crystal  symmetry  system  theory  remark  result
non-crystalline HfO<sub>2</sub> layer over a non-crystalline InGaZn<sub>4</sub>O<sub>7</sub> underlayer  -  Hf on Zn's site with added H (charge +3; 3.5 Å into the amorphous InGaZn4O7 from the interface; nearest its centre are H at 1.5 Å, Hf at 1.5 Å and O at 1.9 Å) in a stack  PBEsol on HSE06 geometries  atoms' shifts narrowly missed their lab check; one small model of the interface; includes a wider rearrangement of the stack  initial-state contribution to the defect-induced O 1s binding-energy shift of an atom 3.5 Å from the defect's center 0.19 eV; initial-state contribution to the defect-induced Ga 2p binding-energy shift of an atom 3.5 Å from the defect's center 0.19 eV; initial-state contribution to the defect-induced Zn 2p binding-energy shift of an atom 3.7 Å from the defect's center 0.45 eV; initial-state contribution to the defect-induced Zn 2p binding-energy shift of an atom 4.2 Å from the defect's center 0.28 eV; initial-state contribution to the defect-induced O 1s binding-energy shift of an atom 4.4 Å from the defect's center 0.39 eV
In-Zn-O in the amorphous phase (In:Zn at. ratio 1:5)  -  Zn atom (neighbours O at 1.95, 2.01, 2.04 and 2.05 Å; nearest metal Zn at 2.78 Å; 2.26 Å from the defect) at an O vacancy with one H 2.7 Å away (charge 0; as H on metal; the missing O was bonded to 1 In and 2 Zn; the metals nearest to the vacant site are In at 1.7 Å, Zn at 2.2 Å, Zn at 2.5 Å, Zn at 2.6 Å and Zn at 3.1 Å)  HSE06 on r2SCAN geometries  a learned potential made the glass; this form is never the stable one in HSE06  s-like net spin within the atom's PAW radius -0.001 electrons; on-site p spin magnetisation within the PAW radius -0.001 electrons; d-projected spin population within the atomic PAW sphere 0.001 electrons
trimolybdenum silicide  #223  boron trapped by the silicon vacancy, B neighboring 12 Mo, incl. Si vacancy formation, μ_B from B<sub>2</sub>H<sub>6</sub> with H<sub>2</sub> as product, μ_Si from pure Si  PBEsol on rescaled r2SCAN geometries  not checked against measurements  heat of solution without zero-point correction 2.02 eV; energy of dissolution (r2SCAN ZPVE included) 1.64 eV
Ga-Zn-O in the amorphous phase (Ga:Zn at. ratio 2:1)  -  O atom (neighbours Ga at 1.83 Å (which has 4 O), Ga at 1.85 Å (4 O), Zn at 1.97 Å (4 O); 3.06 Å from the defect) at an O vacancy (charge +2; the missing O was bonded to 3 Ga; nearest metals Ga at 2.7 Å, Ga at 2.7 Å, Ga at 3.3 Å, Zn at 3.3 Å and Ga at 3.3 Å)  DFT (r2SCAN)  not checked against measurements; a learned potential made the glass; without the cell's charged background, about 0.2 eV higher per unit of positive charge; with the core hole its sign may differ  O 1s binding energy shift in the initial-state approximation, relative to the O mean in the pristine film 0.44 eV; initial-state chemical shift of the O 1s XPS binding energy from the same atom's defect-free value 0.46 eV
Ga-Zn-O in the amorphous phase (Ga:Zn at. ratio 5:1)  -  O atom (bonded to 2 Ga and 1 Zn; 2.70 Å from the defect) at interstitial H (charge -1; as a hydroxyl; nearest metals Zn at 2.5 Å, Ga at 2.5 Å, Ga at 2.6 Å, Ga at 2.6 Å and Ga at 2.8 Å)  HSE06 on r2SCAN geometries  such values missed their lab check; a learned potential made the glass; metals trap two of the electrons  ¹⁷O quadrupole coupling constant (C_Q) 6.02 MHz
elementary step *CH<sub>2</sub>CHCHC → *CHCHCHC + *H on the Ni/Si-terminated (010) facet of NiSi in the cell setting with b < a < c  -  -  r2SCAN+rVV10//rev-vdW-DF2  not checked against measurements; the surface itself rearranges  reaction energy at infinite separation of the adsorbed species -0.16 eV
4H-SiC  P63mc  vanadium (V, which isn't a vacancy) on Si's site next to a vacancy of C, 4H polytype, charge -2, spin 1/2, on the hexagonal site of C and the quasi-cubic site of Si, about Cs symmetry, nucleus: Si with 3 C at 1.92 to 1.96 Å and 1 V at 2.58 Å, 2.58 Å from the atom with the most spin, mean of 2 alike  r2SCAN on HSE06 geometries  the isotropic part lacks core polarization  ²⁹Si Fermi contact term 91.7 MHz; axial spin-dipolar term b of the ²⁹Si A-tensor (A∥ = a<sub>iso</sub> + 2b) 4.86 MHz
bixbyite yttrium(III) oxide  -  N-on-O substitution, total magnetic moment 2 μB for q = +3 and 1 μB for q = +2  DD-r2SCAN  it has rearranged away from the named sites; one charge is never the lowest (negative U); such values missed their lab check  reorganisation energy λ for q = +3, starting at the q = +2 equilibrium geometry 1.40 eV; Huang–Rhys factor for lattice relaxation after the charge-state change +2 → +3, evaluated in charge state +3 32; effective phonon frequency ħΩ for charge state +3 in the +3/+2 configuration coordinate diagram 40 meV; reorganisation energy λ for q = +2, starting at the q = +3 equilibrium geometry 1.39 eV; Huang–Rhys factor for lattice relaxation after the charge-state change +3 → +2, evaluated in charge state +2 33; effective phonon frequency ħΩ for charge state +2 in the +3/+2 configuration coordinate diagram 38 meV
additional cobalt atom in the amorphous GeSe matrix  -  charge state q = 0, arithmetic mean over cells  DD-PBE0 on r2SCAN geometries  not checked against measurements; a learned potential made the glass; an electronic state is unsure; a lower path may be missing; charge or spin leaves the guest in some cells  activation barrier for moving 10 Å from the ground-state site 1.27 eV
chlorine adatom on aluminum (110)  -  -  transition-state theory on r2SCAN+rVV10  this method missed its lab check on barriers  jump rate per path along the easiest diffusion direction at 25 °C 7e+09 s⁻¹; jump rate per path along the easiest diffusion direction at 100 °C 2.1e+10 s⁻¹; jump rate per path along the easiest diffusion direction at 250 °C 7.2e+10 s⁻¹
bare Rh(111) slab  -  Al atom (bonded to N, and to 3 Rh of the surface) of intact adsorbed AlH3(NMe3), adsorbate coverage of 1.01 per nm²  RPBE ΔSCF on r2SCAN+rVV10 geometries  not checked against measurements; partly dissociated, with a bond stretched by over 18%  core-level Al 2p3/2 binding-energy shift (relative to Al bonded to 3 H and N in gaseous AlH3(NMe3), after adding the adsorbate-free surface's work function) -0.13 eV
Si-N cleavage reaction in the SiN_x wet etch by aqueous HF (model cluster Si(NH<sub>2</sub>)<sub>2</sub>(OH)-NHSiH<sub>3</sub>)  -  no extra explicit H2O, [etchant] = 1 M, alternative associative pathway, not the lowest found  PBE0-D3(BJ)/SMD//B3LYP-D4  this method missed its lab check; ωB97M-V's Si-N barriers are far below those from measured etch rates  Gibbs free energy barrier at 25 °C (largest rise from the reactants or any preceding minimum) 118.6 kJ/mol